[r2SCAN+rVV10 shifted to the HSE06 gap] thallium uranium sulfide Tl5US5 [C2/m]: computed absorption onset relative to the band gap = 0.30 eV, direct absorption onset at α = 10 μm⁻¹ = 2.60 eV, direct contribution to the absorption coefficient at 589 nm = 0.0063 per μm, ideal solar cell efficiency for a 0.5 μm thick absorber with direct absorption only = 14.2 %
[r2SCAN+rVV10] CuH3IO6·H2O [P2_12_12_1]: energy offset ΔE to the next same-spin valence band = 0.00 eV
[DFT (r2SCAN)] Ga2Ir2NiMnTi2 [P-4m2]: electronic density of states at the Fermi level N(EF) = 0.36 per eV per atom
[r2SCAN+U] Mn2HfGe4O12 [P4/nbm]: zz component of the Mn electric-field-gradient tensor in its principal axis system = 7.49 ×10²¹ V/m², asymmetry parameter of the electric field gradient at Mn = 0.44, Mn quadrupolar coupling magnitude = 59.8 MHz, highest pure quadrupole resonance frequency of manganese = 17.3 MHz, zz component of the Hf electric-field-gradient tensor in its principal axis system = 16.1 ×10²¹ V/m², asymmetry parameter of the electric field gradient at Hf = 0.00
[DFT (r2SCAN)] KCu2H3P2O8F2 [C2/m]: hole effective mass along b = 3.9 m_e, hole eff. mass (a direction) = 4.9 m_e
[r2SCAN + spin-orbit coupling] In2Ba4Te2S5 [P4/mbm]: SOC-induced valence-band spin splitting = 0.00 meV, valence-band spin-splitting coefficient α = 0.00 eV Å, conduction band spin-splitting energy = 0.00 meV, k-linear conduction-band spin-splitting coefficient = 0.00 eV Å
[r2SCAN + spin-orbit coupling] cobalt hafnium germanide Co2HfGe [Fm-3m]: spin magnetisation = 0.43 T
[r2SCAN+U] TaCoFrO2F4 [C2]: largest local spin moment inside an integration sphere = 2.61 μB, total energy of the lowest non-AM ordering minus that of the lowest AM ordering = -0.7 meV per magnetic atom